Calculated properties

tetragonal IrPt₈ intermetallic [I4/mmm] was studied in HISS, where its calculated band gap equals 0.00 eV. Within HISS+SOC, the (110) surface of Ta2NbRu [Fm-3m] (6.8 Å film) is found to have a density of states within about 0.2 eV of the Fermi level of 0.570 states/eV per atom. CsMgTlTe2 [C2/m] was studied in EV93, where its hole mass (harmonic mean over directions) equals 1.979 m_e. A nanosheet of monoclinic zirconium vanadium telluride ZrVTe₄ [P2/m] (2-layer slab) was studied in LDA, where its magnetic moment equals 0.21 μB/atom. Within PBEsol, tetragonal V₃Mn₂Co intermetallic [P4/mmm] is found to have a magnetic moment of 0.25 μB/atom. A Hf atom occupying a La lattice site in orthorhombic La₂IrIn₈ intermetallic [Cmmm] (1 out of 6) was studied in HSEsol, where its density of states within about 0.4 eV of the Fermi level equals 0.326 states/eV per atom. Within PBEsol, rhombohedral magnesium hafnium arsenide MgHfAs₂(112̄0) [R3m] (film thickness 7.6 Å) is found to have a work function of 4.33 eV. Within LDA, the (101) surface of SrMnSb2 [P4/nmm] (12.2 Å film) (remark: not the ground state; doubtful: it includes the strain energy of another functional's geometry) is found to have a surface energy of 0.66 J/m2. Within r2SCAN, NiCuZnAl [P4mm] is found to have a density of states within about 0.4 eV of the Fermi level of 0.340 states/eV per atom. Within PBEsol, tetragonal barium copper bismuth arsenide BaCuBiAs(100) [P4/nmm] (film thickness 10.9 Å) is found to have a work function of 3.79 eV. hexagonal scandium hafnium manganese selenide Sc₃Hf₃MnSe₂ [P6̄2m] was studied in MACE-MPA-0 (machine-learned potential) (remark: doubtful: it relaxed to a cell whose proportions differ from the given one's by over 8%), where its bulk modulus equals 90 GPa. Within r2SCAN, the (10-11) surface of VSn [P6/mmm] (7.6 Å film) (remark: doubtful: the average over energy may be far from the value at the Fermi level itself, and can even change the other way) is found to have a density of states within about 0.2 eV of the Fermi level of 0.814 states/eV per atom. A neutral vacant Sb site (5-fold site) in tetragonal strontium yttrium rhodium antimonide Sr₂YRh₄Sb₃ [P4̄m2] (calculated in a cell of 30 atoms) was studied in r2SCAN, where its mean outward shift of the defect site's first shell of neighbours equals 0.088 Å and its largest shift of a host atom equals 0.218 Å. tetragonal Ti₂CoCu intermetallic [P4mm] was studied in PBEsol, where its magnetic moment equals 0.15 μB/atom. monoclinic zinc chromium oxide Zn₂Cr₃O₈(100) [C2/m] (film thickness 9.5 Å) was studied in rMS-RPBEl, where its largest spin moment on one atom equals 2.104 μB. The (110) face of cubic V₂MoMn intermetallic [Fm3̄m] (film thickness 10.4 Å) was studied in r2SCAN, where its surface energy equals 3.09 J/m2. Within HSE06, L11 PtCu [R-3m] is found to have a density of states within about 0.4 eV of the Fermi level of 0.352 states/eV per atom. A N atom occupying an O lattice site (next to 2 H) in monoclinic H₂FePO₅ [C2/c] (doped with 10% nitrogen) was studied in evGW@r2SCAN (remark: not the ground state), where its calculated gap between filled and empty levels equals 2.048 eV. A sheet of ZrTe2 [R-3m] (2 layers) was studied in LDA, where its density of states within about 0.2 eV of the Fermi level equals 0.297 states/eV per atom. The (100) face of tetragonal ZrNi₂Cu intermetallic [I4/mmm] (film thickness 3.8 Å) was studied in PBEsol, where its density of states within about 0.2 eV of the Fermi level equals 1.137 states/eV per atom. A N atom occupying an O lattice site (site 3 of 4) in orthorhombic magnesium zinc oxide Mg₅ZnO₆ [Pmmm] (1 out of 24) was studied in r2SCAN, where its net spin moment of the cell equals 1 μB and its largest spin moment on one atom equals 0.371 μB. A neutral native Ge interstitial in monoclinic HfTiGe₂O₈ [Cm] (calculated in a cell of 36 atoms) was studied in HSE06, where its largest shift of a host atom equals 0.316 Å. Within HSE06, a Cd atom occupying a Ga lattice site (site 4 of 4) in tetragonal Ga₇N₂P₅ [I4̄m2] (doped with 14.3% cadmium) (remark: doubtful) is found to have a net spin moment of the cell of 0.000 μB and a largest spin moment on one atom of 0.000 μB. Within r2SCAN, orthorhombic Ti₂Si₃C₅ [Imm2] is found to have a lattice constant a of 3.151 Å, a lattice constant b of 16.32 Å and a lattice constant c of 4.430 Å.